First-principles data

Within PET-OMat-S (machine-learned potential), a (110) slab of Cu2YMg (Fm-3m) (11.6 Å thin film) is found to have a surface energy per unit area of 0.99 J/m2.